Computed values

(110) face of molybdenum with a half monolayer of atomic oxygen adsorbed in threefold hollow positions (2×1 periodicity), reaction Ru(EtCp)2 → C14H17Ru* + H* (by C-H scission, on the surface's metal atoms; Ru(EtCp)2 = bis(ethylcyclopentadienyl)ruthenium) at a full inhibitor layer of butanethiol (bound by BuSH → C4H9S* + ½ H2; 5.0 per nm²), 1.82 nm² cell; optB88-vdW//r2SCAN+rVV10 (remark: not checked against measurements; a structure isn't fully relaxed; from a constrained structure, not a true saddle); transition-state energy (relative to the separated reactants) 3.16 eV; activation barrier (from the adsorbed state) 4.19 eV; shift of the transition-state energy by the inhibitor (inhibited less uninhibited surface, each at its best site) 3.54 eV
bare (110) face of tungsten, reaction Hf(NMe2)4 → C8H23HfN4* + H* (by C-H scission; Hf(NMe2)4 = tetrakis(dimethylamido)hafnium) at a full inhibitor layer of FC6H4NH2 (bound by FC6H4NH2 → C6H5NF* + ½ H2; 2.7 per nm²), less one molecule per cell,, 1.48 nm² cell; r2SCAN+rVV10 (remark: not checked against measurements); transition-state energy (relative to the separated reactants) -1.11 eV; activation barrier (from the adsorbed state) 0.07 eV; shift of the transition-state energy by the inhibitor (inhibited less uninhibited surface, each at its best site) 2.51 eV; reaction energy (from the separated reactants to the adsorbed products) -2.03 eV
pristine (100) surface of TiC, reaction [C4H9S]* + Ru(tmm)(CO)3 → [C4H9S]Ru(tmm)(CO)2* + CO (Ru(tmm)(CO)3 = tricarbonyl(trimethylenemethane)ruthenium) at a full inhibitor layer of butanethiol (bound by BuSH → C4H9S* + H*; 2.5 per nm²), 1.21 nm² cell; rev-vdW-DF2//r2SCAN+rVV10 (remark: not checked against measurements; a spectator ligand has slipped on or left its metal; from a constrained structure, not a true saddle); transition-state energy (relative to the separated reactants) 1.38 eV; activation barrier (from the adsorbed state) 1.91 eV
amorphous Al2O3 surface with an OH density of 7.2 nm⁻², reaction SiH3Cl → SiH3* + Cl* (with one of the surface's OH pulled off it and onto the Si in the product's settled form, so that the unit has no bond to the surface), 1.11 nm² cell; rev-vdW-DF2//r2SCAN+rVV10 (remark: r2SCAN+rVV10 missed its lab check on barriers; a lower path may exist; one patch of a glass that a learned potential made; the slab has a lower form); transition-state energy (relative to the separated reactants) 0.30 eV
Si0.5Ge0.5(100) with Si-OH and Ge-H on every dimer, zigzagging between the two sides of the row, reaction Ge-H* + Ru(EtCp)2 → Ge-Ru(EtCp)* + EtCpH (Ru(EtCp)2 = bis(ethylcyclopentadienyl)ruthenium) at a full inhibitor layer of (dimethylamino)trimethylsilane (bound by SiMe3(NMe2) + H* → SiC3H9* + C2H7N; 3.3 per nm²), 1.22 nm² cell; r2SCAN+rVV10 (remark: not checked against measurements; a structure isn't fully relaxed; from a constrained structure, not a true saddle; one random arrangement of the alloy); transition-state energy (relative to the separated reactants) 6.04 eV; activation barrier (from the adsorbed state) 6.60 eV; shift of the transition-state energy by the inhibitor (inhibited less uninhibited surface, each at its best site) 4.93 eV
amorphous HfO2 surface with an OH density of 6.7 nm⁻², reaction Hf(NMe2)4 → HfC8H24N4(H)* (in which the surface's O-H bond parts, with what it took from the surface in brackets; Hf(NMe2)4 = tetrakis(dimethylamido)hafnium) at a full inhibitor layer of butanoic acid (bound by nPrCOOH + OH* → C4H7O2* + H2O; 5.0 per nm²), 1.19 nm² cell; ωB97M-V//r2SCAN+rVV10 (remark: not checked against measurements; a higher saddle may lie on the way; a surface atom is drawn up, over an unknown barrier; an unconfirmed saddle; one patch of a glass that a learned potential made); transition-state energy (relative to the separated reactants) 2.48 eV; activation barrier (from the adsorbed state) 3.29 eV
amorphous InGaZnO4 with 6.9 OH per nm², reaction O-H* + Hf(OtBu)4 → O-Hf(OtBu)3* + tBuOH (Hf(OtBu)4 = tetrakis(tert-butoxo)hafnium), 2.33 nm² cell; r2SCAN+rVV10 (remark: this method missed its lab check on barriers; one patch of a glass that a learned potential made; the slab has a lower form); transition-state energy (relative to the separated reactants) -2.48 eV
clean NiSi(010) (Pnma setting, b the shortest axis), reaction [C6H5N]H* + Hf(NMe2)4 → [C6H5N]Hf(NMe2)3* + HNMe2 (Hf(NMe2)4 = tetrakis(dimethylamido)hafnium) at a full inhibitor layer of aniline (bound by aniline → C6H6N* + H*; 2.7 per nm²), less one molecule per cell,, 1.13 nm² cell; optB88-vdW//r2SCAN+rVV10 (remark: not checked against measurements; the slab has a lower form); transition-state energy (relative to the separated reactants) -0.75 eV; activation barrier (from the adsorbed state) 0.61 eV; reaction energy (from the separated reactants to the adsorbed products) -1.59 eV; reaction energy (from the separated reactants to the separated products) -1.58 eV
hydroxylated monoclinic ZrO2(-111) with 4.5 bridging OH nm⁻², reaction O-H* + MoO2(acac)2 → O-MoO(OH)(acac)2* (MoO2(acac)2 = bis(acetylacetonato)dioxomolybdenum), 1.33 nm² cell; optB88-vdW//r2SCAN+rVV10 (remark: r2SCAN+rVV10 missed its lab check on barriers; crowded by its periodic images); transition-state energy (relative to the separated reactants) -0.67 eV
rutile SnO2(110) with 4.7 nm⁻² terminal OH and 4.7 nm⁻² bridging OH, reaction O-[C3H9Si]* + Ru(EtCp)2 → O-Ru(EtCp)* + [C3H9Si]EtCp (Ru(EtCp)2 = bis(ethylcyclopentadienyl)ruthenium) at a full inhibitor layer of (dimethylamino)trimethylsilane (bound by SiMe3(NMe2) + H* → SiC3H9* + C2H7N; 2.3 per nm²), less one molecule per cell,, 1.29 nm² cell; rev-vdW-DF2//r2SCAN+rVV10 (remark: not checked against measurements; a higher saddle may lie on the way; from a constrained structure, not a true saddle; may be too low, as electrons probably enter the slab's coarsely sampled conduction band; sensitive to the slab's thickness; the true top may be higher); transition-state energy (relative to the separated reactants) 2.74 eV
bare (0001) face of ruthenium, reaction Ru(EtCp)2 → C14H17Ru* + H* (by C-H scission; Ru(EtCp)2 = bis(ethylcyclopentadienyl)ruthenium) at a full inhibitor layer of acetone (bound by acetone → C3H5O* + ½ H2; 4.4 per nm²), less one molecule per cell,, 1.57 nm² cell; r2SCAN+rVV10 (remark: not checked against measurements; an unconfirmed saddle; the inhibitors move aside, over an unknown barrier); transition-state energy (relative to the separated reactants) -0.20 eV; activation barrier (from the adsorbed state) 0.86 eV; shift of the transition-state energy by the inhibitor (inhibited less uninhibited surface, each at its best site) 2.09 eV
amorphous MoO3 with 4.1 × 10¹⁴ OH/cm² (model of Mo native oxide), reaction [C2H3O2]* + MoCl5 → Cl* + [C2H3O2]MoCl4* at a full inhibitor layer of acetic acid (bound by AcOH + OH* → C2H3O2* + H2O; 4.1 per nm²), 1.46 nm² cell; r2SCAN+rVV10 (remark: not checked against measurements; a structure isn't fully relaxed; from a constrained structure, not a true saddle; one patch of a glass that a learned potential made; the reference layer relaxed to a lower form); transition-state energy (relative to the separated reactants) 0.03 eV; activation barrier (from the adsorbed state) 1.10 eV
amorphous WO3 with an OH density of 4.1 nm⁻², as a model of native W oxide, reaction MoCl5 → MoCl4* + Cl* at a full inhibitor layer of ethanol (bound by EtOH + OH* → C2H5O* + H2O; 3.4 per nm²), less one molecule per cell,, 1.46 nm² cell; rev-vdW-DF2//r2SCAN+rVV10 (remark: not checked against measurements; a lower path may exist; one patch of a glass that a learned potential made; the top may be a constrained point on the way into the layer); transition-state energy (relative to the separated reactants) -0.56 eV; activation barrier (from the adsorbed state) 0.31 eV; shift of the transition-state energy by the inhibitor (inhibited less uninhibited surface, each at its best site) -0.01 eV
dried amorphous SiO2, with strained, exposed Si and 1.4 free OH per nm², reaction Ru(tmm)(CO)3 → Ru(tmm)(CO)2* + CO (Ru(tmm)(CO)3 = tricarbonyl(trimethylenemethane)ruthenium) at a full inhibitor layer of (dimethylamino)trimethylsilane (bound by SiMe3(NMe2) → SiC3H9* + C2H6N*; 0.7 per nm²), 1.45 nm² cell; ωB97M-V//r2SCAN+rVV10 (remark: not checked against measurements; one patch of a glass that a learned potential made; the slab has a lower form); transition-state energy (relative to the separated reactants) 0.69 eV; activation barrier (from the adsorbed state) 1.49 eV; shift of the transition-state energy by the inhibitor (inhibited less uninhibited surface, each at its best site) -0.30 eV; reaction energy (from the separated reactants to the adsorbed products) 0.32 eV; reaction energy (from the separated reactants to the separated products) 0.53 eV
bare (111) face of copper, reaction AlHMe2 → AlMe2* + H* (AlHMe2 = hydridodimethylaluminium) at a full inhibitor layer of aniline (bound by aniline → C6H6N* + ½ H2; 5.4 per nm²), 1.48 nm² cell; rev-vdW-DF2//r2SCAN+rVV10 (remark: not checked against measurements; a lower path may exist; an inhibitor lifts off the surface, over an unknown barrier; includes a rearrangement of the surface; the inhibitors move aside, over an unknown barrier; the top may be a constrained point on the way into the layer); transition-state energy (relative to the separated reactants) 0.22 eV
bare TiN(100), reaction Ru(chd)(CO)3 → C9H7O3Ru* + H* (by C-H scission, on the surface's metal atoms; Ru(chd)(CO)3 = tricarbonyl(1,3-cyclohexadiene)ruthenium) at a full inhibitor layer of ethanol (bound by EtOH → C2H5O* + ½ H2; 6.7 per nm²), 1.78 nm² cell; r2SCAN+rVV10 (remark: not checked against measurements; from a constrained structure, not a true saddle); transition-state energy (relative to the separated reactants) 2.95 eV; shift of the transition-state energy by the inhibitor (inhibited less uninhibited surface, each at its best site) 3.29 eV
bare NiAl(110), reaction Ru(EtCp)2 → C14H17Ru* + H* (by C-H scission; Ru(EtCp)2 = bis(ethylcyclopentadienyl)ruthenium) at a full inhibitor layer of butanethiol (bound by BuSH → C4H9S* + ½ H2; 6.5 per nm²), less one molecule per cell,, 0.92 nm² cell; rev-vdW-DF2//r2SCAN+rVV10 (remark: not checked against measurements; a higher saddle may lie on the way; a lower path may exist; the reference layer relaxed to a lower form); transition-state energy (relative to the separated reactants) 3.34 eV; activation barrier (from the adsorbed state) 4.06 eV; shift of the transition-state energy by the inhibitor (inhibited less uninhibited surface, each at its best site) 3.32 eV
bare (111) face of rhodium, reaction [C4H9S]* + HfCl4 → Cl* + [C4H9S]HfCl3 at a full inhibitor layer of butanethiol (bound by BuSH → C4H9S* + ½ H2; 7.0 per nm²), less one molecule per cell,, 0.99 nm² cell; rev-vdW-DF2//r2SCAN+rVV10 (remark: not checked against measurements; a higher saddle may lie on the way; from a constrained structure, not a true saddle; its electronic state is in doubt; r2SCAN+rVV10's magnetism here may be an artefact; the reference layer relaxed to a lower form); transition-state energy (relative to the separated reactants) 2.55 eV; activation barrier (from the adsorbed state) 2.89 eV
bare (111) face of iridium, reaction [C4H9S]* + MoO2Cl2 → Cl* + [C4H9S]MoO2Cl at a full inhibitor layer of butanethiol (bound by BuSH → C4H9S* + ½ H2; 5.7 per nm²), less one molecule per cell,, 1.59 nm² cell; r2SCAN+rVV10 (remark: not checked against measurements; from a constrained structure, not a true saddle; the products lie above the transition state; the top may be a constrained point on the way into the layer); transition-state energy (relative to the separated reactants) -0.50 eV
wz-CoO(0001) with 5.7 bridging OH nm⁻², as a model of the native oxide on cobalt, reaction O-[C6H11]* + Ru(EtCp)2 → O-Ru(EtCp)* + [C6H11]EtCp (Ru(EtCp)2 = bis(ethylcyclopentadienyl)ruthenium) at a full inhibitor layer of 3-hexyne (bound by hexyne + H* → C6H11*; 2.8 per nm²), 1.40 nm² cell; rev-vdW-DF2//r2SCAN+rVV10 (remark: not checked against measurements; from a constrained structure, not a true saddle; this method nearly closes the oxide's gap); transition-state energy (relative to the separated reactants) 5.81 eV; activation barrier (from the adsorbed state) 6.38 eV
pristine C54-TiSi2(001), reaction [C2H5O]* + Hf(NMe2)4 → NMe2* + [C2H5O]Hf(NMe2)3 (Hf(NMe2)4 = tetrakis(dimethylamido)hafnium) at a full inhibitor layer of ethanol (bound by EtOH → C2H5O* + H*; 5.1 per nm²), less one molecule per cell,, 1.57 nm² cell; rev-vdW-DF2//r2SCAN+rVV10 (remark: not checked against measurements; a lower path may exist; from a constrained structure, not a true saddle; the slab has a lower form); transition-state energy (relative to the separated reactants) 1.20 eV; activation barrier (from the adsorbed state) 1.92 eV
NH2/NH-terminated amorphous Si3N4 (4.3 NH2/nm², 4.3 NH/nm²), reaction [C6H5O]* + Ru(EtCp)2 → EtCp* + [C6H5O]Ru(EtCp) (Ru(EtCp)2 = bis(ethylcyclopentadienyl)ruthenium) at a full inhibitor layer of phenol (bound by phenol → C6H5O* + H*; 1.7 per nm²), 1.16 nm² cell; r2SCAN+rVV10 (remark: not checked against measurements; from a constrained structure, not a true saddle; its edge-sharing tetrahedra may be unusually reactive; one patch of a glass that a learned potential made; the slab has a lower form); transition-state energy (relative to the separated reactants) 4.61 eV; activation barrier (from the adsorbed state) 5.68 eV
hydroxylated wurtzite ZnO(0001), with 5.6 bridging OH per nm², reaction Hf(NMe2)4 → Hf(NMe2)3* + NMe2* (Hf(NMe2)4 = tetrakis(dimethylamido)hafnium) at a full inhibitor layer of (dimethylamino)trimethylsilane (bound by SiMe3(NMe2) + H* → SiC3H9* + C2H7N; 2.8 per nm²), 1.44 nm² cell; optB88-vdW//r2SCAN+rVV10 (remark: not checked against measurements; an unconfirmed saddle; the polar slab has an unscreened field); transition-state energy (relative to the separated reactants) 1.81 eV; activation barrier (from the adsorbed state) 2.57 eV; shift of the transition-state energy by the inhibitor (inhibited less uninhibited surface, each at its best site) 4.70 eV